Computed values

YScSe$_{2}$O$_{6}$F$_{2}$ (Pm), (010) in-plane biaxial strain of +0.8%
functional: PBEsol
computed band gap: 3.66 eV

Hf$_{7}$Mo (I4/mmm), at the lattice parameters of Ta$_{7}$Mo
functional: vdW-DF-C09
computed band gap: 0.00 eV

RaSrBiSbO$_{6}$ (F$\bar{4}$3m)
functional: HSE06
computed band gap: 2.71 eV

FeCo$_{4}$Cu$_{8}$ (C2/m), 8 GPa
functional: r2SCAN
computed band gap: 0.00 eV

MgSc$_{2}$SnO$_{6}$ (P$\bar{3}$m1)
functional: r2SCAN+D3(BJ)
computed band gap: 1.26 eV

Y$_{3}$PbC (Pm$\bar{3}$m), (110) in-plane biaxial strain of +0.8%
functional: TM
computed band gap: 0.00 eV

SnCd4Se4Te (R3m), +1.6% biaxial strain in the (0001) plane
functional: BEEF-vdW
computed band gap: 0.00 eV

C4H12Cl2CoN20 (P4nc), at 16 GPa
functional: r2SCAN
computed band gap: 1.56 eV